monoclinic HfO₂, interstitial W atom (Wᵢ), total magnetic moment 1 μB for q = -3 and 0 μB for q = -4 | DD-r2SCAN (remark: one charge is never the lowest (negative U); the host also self-traps holes; such values missed their lab check) | vertical emission energy if radiative (hole capture at charge -4) 5.03 eV
ordered Hf₀.₅Zr₀.₅O₂ (space group Pc), Si–vacancy defect pair (Si_Hf–V_O), 2Hf+1Zr-coordinated O site (mean 2.11 Å), net spin polarization 1 μB in the +1 charge state and 0 μB in the 0 charge state, +1 state taken in its metastable configuration | HISS (remark: it has rearranged away from the named sites; one charge is never the lowest (negative U); the host also self-traps holes; such values missed their lab check) | vertical emission energy if radiative (hole capture at charge 0) 1.87 eV | vertical photoionization energy (hole release from charge +1) 5.03 eV
alpha-quartz SiO₂, oxygen divacancy (V_O–V_O), M_tot = 1 μ_B at q = +1, M_tot = 0 μ_B at q = 0, metastable state at q = 0 | HSE (remark: one charge is never the lowest (negative U); such energies were too low in their lab check) | vertical emission energy if radiative (electron capture at charge +1) 1.30 eV | vertical photoionization energy (electron release from charge 0) 3.94 eV | vertical emission energy if radiative (hole capture at charge 0) 3.88 eV | vertical photoionization energy (hole release from charge +1) 6.52 eV
Si, Bi–Si defect pair (Bi_Si–Siᵢ), total magnetic moment 1 μB for q = 0 and 0 μB for q = -1 | DD-r2SCAN (remark: it has rearranged away from the named sites; such values missed their lab check) | vertical emission energy if radiative (electron capture at charge 0) 0.21 eV | vertical photoionization energy (electron release from charge -1) 0.28 eV | vertical emission energy if radiative (hole capture at charge -1) 0.87 eV | vertical photoionization energy (hole release from charge 0) 0.94 eV